DFT results

r²SCAN predicts that ilmenite-type zinc tin trioxide has a hydrostatic pressure coefficient of the energy gap of 27.7 meV/GPa, a theoretical derivative of the band gap with respect to ln V of -4.60 eV, a theoretical V(∂E_g^dir/∂V) of -4.38 eV and a bulk modulus under hydrostatic loading of 166 GPa.